Computed values

## triclinic BaCu₂GeSeS₃ (space group P1)
r2SCAN results
remark: signs depend on the cell's orientation
second-harmonic coefficient (d11): -42.4 pm/V
second-harmonic coefficient (d23): 37.7 pm/V
second-harmonic coefficient (d12): 15.2 pm/V
second-harmonic coefficient (d32): 13.8 pm/V
second-harmonic coefficient (d13): 13.7 pm/V
second-harmonic coefficient (d16): -11.9 pm/V